DFT results

| crystal | case | theory | remark | NQCC C_Q for Ga-71 [MHz] |
|---|---|---|---|---|
| amorphous InGaZnO4 | Ga atom (bonded to 4 O; 3.94 Å from the defect) at interstitial H (charge -1; as H on metal; nearest metals Ga at 1.8 Å, In at 2.0 Å, Ga at 2.9 Å, In at 2.9 Å and In at 3.0 Å) | HSE06 on r2SCAN geometries | such values missed their lab check; a learned potential made the glass; usually not the lowest form at this charge | -28.6 |